First-principles data

PBEsol+DMFT gives SnRh2Cr in P4/mmm a largest paramagnetic-state d-shell local moment at long times of 3.757 μ_B and a max. instantaneous d moment of 3.944 μ_B.
TM gives the (100) surface of In2Al3P2As3 in C2 (18.2 Å film) a calculated bandgap energy of 1.27 eV.
DFT (LDA) predicts that Ti3Zr5N8 in P4/mmm (remark: doubtful: it includes the strain energy of another functional's geometry) has an E_form of -2.13 eV per atom.
DFT-r2SCAN gives Ta4CN in C2/m an electronic DOS in a window of about ±0.2 eV centered on the Fermi energy of 0.382 states/eV per atom.